formula  symmetry  case  theory  remark  result
Ca2AuAg  Fm-3m, cubic  neutral Ag-site vacancy (V_Ag), supercell size: 32 atoms  HSE12s  -  density of states within about 0.4 eV of the Fermi energy 0.552 states/eV per atom
MnSn2SbO8  Cmmm, orthorhombic  neutral Sn-site vacancy (V_Sn), supercell size: 24 atoms  HSE06  -  density of states within about 0.4 eV of the Fermi energy 0.093 states/eV per atom; spin polarization P close to the Fermi level 63.94 %; net spin magnetic moment per cell 4 μ_B; maximum site-projected spin moment 2.798 μ_B
BaAuCu  P-6m2  neutral Au vacancy, 24-atom cell  HSE06  doubtful  density of states within about 0.4 eV of the Fermi energy 0.368 states/eV per atom
MAX-phase Ta2GaC  -  Y-on-Ta substitution (Y_Ta), 1 out of 16  PBEsol  -  density of states within about 0.4 eV of the Fermi energy 0.350 states/eV per atom
RhPtAg  P4/nmm, tetragonal  Cu-on-Ag substitution (Cu_Ag), 12.5% Cu substitution  r2SCAN+SOC  -  density of states within about 0.4 eV of the Fermi energy 0.893 states/eV per atom
Ir4Cu  I4/m  Ag substituting for Ir, 25% Ag  rMS-RPBEl  -  density of states within about 0.4 eV of the Fermi energy 0.988 states/eV per atom
YbZn11  I41/amd, tetragonal  -  PBEsol  -  density of states within about 0.4 eV of the Fermi energy 0.953 states/eV per atom
La2Pt8NiPd  P-6m2, hexagonal  -  PBEsol  -  density of states within about 0.4 eV of the Fermi energy 0.730 states/eV per atom; arithmetic mean of the Voigt and Reuss shear moduli 80.71 GPa; Young's modulus (Voigt–Reuss–Hill average) 212.9 GPa; highest Γ-point phonon frequency of the simulation cell 273.7 cm^-1; ΔH_mix relative to LaPt4Ni (P6/mmm) and LaPt4Pd (P6/mmm) 15.63 meV/atom; isotropic Poisson ratio (VRH) 0.319
Ca3Ir2Si4  C2/m, monoclinic  Na-on-Ca substitution (Na_Ca) (8-fold site), 1 out of 9  r2SCAN  -  density of states within about 0.4 eV of the Fermi energy 0.372 states/eV per atom
La6AuAg  C2/m  Pt substituting for Ag, 1 in 4  PBEsol  -  density of states within about 0.4 eV of the Fermi energy 1.183 states/eV per atom
PtNiAl3  P3m1  -  LAK  -  density of states within about 0.4 eV of the Fermi energy 0.213 states/eV per atom
beta′-Mg9Si5  -  Zn-on-Mg substitution (Zn_Mg) (4-fold site), 1 out of 18  r2SCAN  -  density of states within about 0.4 eV of the Fermi energy 0.069 states/eV per atom
CaY3Ni8  Cm, monoclinic  Fe-on-Ni substitution (Fe_Ni) (site 3 of 4), 1 out of 24  PBEsol  -  density of states within about 0.4 eV of the Fermi energy 0.781 states/eV per atom; spin polarization P close to the Fermi level -10.27 %; net spin magnetic moment per cell 3.115 μ_B; maximum site-projected spin moment 2.192 μ_B
ScIn2S4  Imma, orthorhombic  neutral Sc-site vacancy (V_Sc), supercell size: 28 atoms  PBEsol  -  density of states within about 0.4 eV of the Fermi energy 0.186 states/eV per atom
Cu3SbSe4  I-42m  Ir substituting for Sb, 1 in 4  r2SCAN  -  density of states within about 0.4 eV of the Fermi energy 0.339 states/eV per atom
Mg2Pd8Zn  Cmmm  Cd substituting for Mg, 1 in 6  HSE06  -  density of states within about 0.4 eV of the Fermi energy 0.527 states/eV per atom
Mg2Sc6C  Fm-3m  -  HSE06  -  density of states within about 0.4 eV of the Fermi energy 0.666 states/eV per atom
TiMoGe4  C2/m, monoclinic  -  HSEsol  -  density of states within about 0.4 eV of the Fermi energy 0.275 states/eV per atom
In5As2Sb3  C2/m  neutral Sb-on-In antisite (site 1 of 3), 30-atom cell  optPBE-vdW  -  density of states within about 0.4 eV of the Fermi energy 0.505 states/eV per atom
WC-type MoC  -  Lu-on-Mo substitution (Lu_Mo), 1 out of 18  HSE06  -  density of states within about 0.4 eV of the Fermi energy 0.249 states/eV per atom
Cu2HgSnSeTe3  Cm  -  PBEsol  -  density of states within about 0.4 eV of the Fermi energy 0.147 states/eV per atom
B2 VRu  Pm-3m, cubic  Ir-on-vanadium substitution (Ir_V), 1 out of 16  PBEsol  -  density of states within about 0.4 eV of the Fermi energy 1.207 states/eV per atom
VW2B2  P4/mbm, tetragonal  -  HSE06  -  density of states within about 0.4 eV of the Fermi energy 0.323 states/eV per atom
NbMoSi  P-62m, hexagonal  Mn-on-Mo substitution (Mn_Mo), 16.7% Mn substitution  HSE06  -  density of states within about 0.4 eV of the Fermi energy 0.247 states/eV per atom
Sn3Si5Ge8  R3m  -  HSE06  -  density of states within about 0.4 eV of the Fermi energy 0.023 states/eV per atom
ScTiNi  Pnma, orthorhombic  -  r2SCAN+rVV10  -  density of states within about 0.4 eV of the Fermi energy 0.723 states/eV per atom
SrCa3Rh  R-3m, rhombohedral  Zr-on-Ca substitution (Zr_Ca), 1 out of 21  r2SCAN  -  density of states within about 0.4 eV of the Fermi energy 0.723 states/eV per atom
Ba3Mg2In7  C2/m, monoclinic  -  HSE06  -  density of states within about 0.4 eV of the Fermi energy 0.401 states/eV per atom
Nb6FeRh  Pm-3, cubic  -  PBEsol  -  density of states within about 0.4 eV of the Fermi energy 0.868 states/eV per atom
Cu2NiZnTe4  I-42m, tetragonal  P-on-Te substitution (P_Te), 1 out of 16  r2SCAN  -  density of states within about 0.4 eV of the Fermi energy 0.677 states/eV per atom
Ti4TaAl5  P2/m, monoclinic  -  LDA  -  density of states within about 0.4 eV of the Fermi energy 0.809 states/eV per atom
TiCuAl5  R3m  neutral Cu-on-Al antisite (site 1 of 5), 28-atom cell  optB88-vdW  -  density of states within about 0.4 eV of the Fermi energy 0.557 states/eV per atom